Crystal  Symmetry  System  Functional  Remark  Ionisation energy [eV]
Mn2GeI6  P-31m, trigonal  two-dimensional (2D) nanosheet, layer number N = 1  DFT-LDA  not the ground state  5.54
GaO (010) surface  Immm, orthorhombic  4.0 Å thin film  HSE06 hybrid DFT  -  6.17